Simulation summary

When a surface Ti atom (bonded to 5 N, and to Si of the adsorbate; 0.1 Å below the adsorbate-free surface's top heavy atom) beside reacted SiHCl3 (split into Cl2HSi (on Ti) and Cl (on Ti)) on bare, unpassivated (100) TiN (adsorbed at a surface density of 0.86 × 10¹⁴ per cm²) is calculated with r²SCAN on r²SCAN+rVV10 geometries (remark: other products may be lower), the Bader atomic charge q(Ti) in the electronic ground state is 1.80 e and the q_Bader(Ti) with the core hole (hole charge included) is 1.42 e.